Computed values

crystal & case & method & remark & ⁶⁷Zn quadrupolar coupling constant C_Q [MHz] & electric-field-gradient (EFG) asymmetry η \\
\hline
am-InGaZnO$_4$ & Zn atom (bonded to 4 O; 3.75 Å from the defect) at an O vacancy holding one H (charge +1; as H on metal; the missing O was bonded to 2 Ga and 1 Zn; nearest metals Ga at 1.8 Å, Zn at 2.0 Å, Ga at 2.8 Å, In at 2.9 Å and In at 3.4 Å) & r²SCAN & such values missed their lab check; a learned potential made the glass; includes a lasting rearrangement of the glass & 17.4 & 0.86 \\